Simulation summary

formula, case, functional, remark, result
"Ga-doped, O-deficient anatase TiO2 (2 Ga_Ti + 1 V_O in 12 f.u.)", "most stable of the configurations tested, unstressed C2/m structure, axes as in ideal anatase with a ≤ b, single-domain constant-strain values at 0 K", PBEsol, the same calculation in r2SCAN+rVV10 missed its lab check, Tr(ε_static)/3 34.4; static relative permittivity along the a axis 36.4; static dielectric constant along b 44.6; static dielectric tensor component ε_cc 22.3
the gas-phase reaction TeH(iBu) → TeH2 + Me2C=CH2, -, r2SCAN-D4//PBE0-D3(BJ), not checked against measurements, "ΔH‡ (298 K), one step 186.3 kJ mol⁻¹"